According to r2SCAN, Zr10Ge7 (#162) has a colour CIELAB (L*) of 74, a colour CIELAB (a*) of 0.00, a colour CIELAB (b*) of 1 and a colour CIELAB (C*) of 1.

According to r²SCAN shifted to the HSE06 gap, KNpO4 (#14) has a refractive index at long wavelengths of 1.97, an electronic permittivity of 3.86, a refractive index at 589 nm of 2.04, a birefringence at long wavelengths of 0.126, a birefringence at 589 nm of 0.154 and a Abbe number of 17.